| crystal | space group | method | lattice parameter a [Å] | experiment |
|---|---|---|---|---|
| cubic silver orthomolybdate | #227 | PBE | 9.432 | a = 9.26 Å (spinel) |